Simulation summary

compound & system & functional & remark & C_Q(⁷¹Ga) [MHz] & η (EFG) \\
\hline
a-InGaZnO4 (cooling rate 270 K/ps) & Ga atom (bonded to 4 O; 3.08 Å from the defect) (the lower in coupling of 2 such) at an O vacancy holding two H (charge 0; as two H on metals; the missing O was bonded to 2 In and 2 Ga; nearest metals Ga at 1.8 Å, In at 2.1 Å, Ga at 2.4 Å, In at 2.5 Å and In at 3.6 Å) & r2SCAN & such values missed their lab check; a learned potential made the glass & 14.6 & 0.53 \\